DFT results

PBE+D3(BJ) run on Al1 B1 N2 (Amm2, #38) finished: theoretical band gap = 2.23 eV